Simulation summary

## cubic ordered GeTe0.75Se0.25 (Pm-3m)
SCAN results
remark: doubtful: it includes the strain energy of another functional's geometry
formation energy: 0.0 eV per atom

## tetragonal ScSn2Zr5 (I4/mmm)
rMS-RPBEl results
formation energy: -0.4 eV per atom

## tetragonal CaPRu (P4/nmm)
GGA-PBEsol results
formation energy: -0.9 eV per atom

## rhombohedral Pd6SiY2 (R-3m)
GGA-PBEsol results
formation energy: -0.9 eV per atom

## monoclinic As3GaIn6Sb4 (Cm)
PET-MAD-S 1.6+D3(BJ) (machine-learned potential) results
formation energy: -0.2 eV per atom

## InPd4Bi2Sb (Imm2)
PET-MAD-S 1.6 (machine-learned potential) results
formation energy: -0.4 eV per atom

## monoclinic Bi2ClSScSe3 (Cm)
LDA results
remark: doubtful: it includes the strain energy of another functional's geometry
formation energy: -1.0 eV per atom

## tetragonal Ag2MgS4Ti (I-4)
PET-OMAD-S (machine-learned potential) results
formation energy: -0.8 eV per atom